Calculated properties

1. AgAuAs2Te2 in C2: strained cells' levels (r2SCAN, without spin-orbit coupling) DP constant for holes 2.7 eV
2. Al2SnTe in I-42d, temperature: 300: r²SCAN lattice thermal conductivity κ$_{L}$ in the c direction at 300 K from the phonon BTE with the r2SCAN functional 16.76 W/m-K, lattice thermal conductivity enhancement on isotopic purification at 300 K (r2SCAN) 6.3 %